Calculated properties

HCHO on Ir(111) with 1.9 preadsorbed MeCp ligands per nm², periodic surface cell of 1.61 square nanometres; rev-vdW-DF2; shortest bond from adsorbate C to surface Ir: 2.13 Å; shortest bond from adsorbate O to surface Ir: 2.03 Å; C-H bond length within the adsorbate: 1.11 Å; C-O bond length within the adsorbate: 1.39 Å